sodium cerium copper fluoride Na₂CeCuF₈ (P1̄, triclinic) by r2SCAN meta-GGA => Js 0.073 T
Ca₂(O₂)F₂ (C2/m, monoclinic) by r2SCAN meta-GGA => m*_DOS (electrons) 2.7 mₑ, conduction-band effective DOS at 300 K 1.1e+20 per cm³, spacing of the two lowest CBs 1.62 eV, effective mass of holes 8.7 mₑ, effective hole mass for density of states calculations 14 mₑ, VB effective density of states at 300 K 1.4e+21 per cm³
manganese tin fluoride Mn₂SnF₈ (C2/m, monoclinic) by r2SCAN with spin–orbit coupling => magnetocrystalline anisotropy energy per unit volume 0.080 MJ/m³, E_MCA 0.035 meV per magnetic atom
MnV₅(PO₄)₆ (P1, triclinic) by HSE06 hybrid DFT => calculated energy gap 0.80 eV
KSn(SO4)F (P-1) by r2SCAN meta-GGA => S-site Vzz -1.69 ×10²¹ V/m², quadrupole asymmetry parameter for sulfur 0.74, abs(CQ) for S 2.83 MHz, highest S NQR frequency 1.54 MHz, F-site Vzz 7.83 ×10²¹ V/m², quadrupole asymmetry parameter for fluorine 0.10
Mn₂Fe₅SiB₂ (P4/mbm, tetragonal) by r2SCAN meta-GGA => formation energy from the elements -0.16 eV/atom
yttrium titanium nitride YTiN₂ (R3̄m, rhombohedral) by r2SCAN meta-GGA => Y-site Vzz -4.77 ×10²¹ V/m², quadrupole asymmetry parameter for yttrium 0.00, Ti-site Vzz -0.26 ×10²¹ V/m², quadrupole asymmetry parameter for titanium 0.00, abs(CQ) for Ti 1.57 MHz, highest Ti NQR frequency 0.336 MHz
rubidium praseodymium indium bromide RbPrIn₂Br₆ (R3, rhombohedral) by HSE06 hybrid DFT (remark: 4f levels left out) => calculated smallest direct gap 4.03 eV